crystal  system  theory  remark  mean ICOHP of the intact back bonds to F, N before the modification (surface Al bonded to 1 F of the added atoms) [eV]  mean ICOHP of the intact back bonds to F, N after the modification (surface Al bonded to 1 F of the added atoms) [eV]
AlN(0001) with a 3/4 ratio of F to top-layer Al, after replacement of 2.0 N per nm² with 3 F per N  lateral cell area of 1.00 nm²  r2SCAN+rVV10  a rebuilt layer, which a real surface needn't reach; from a provisional projection; the polar slab has an unscreened field  -5.52  -5.78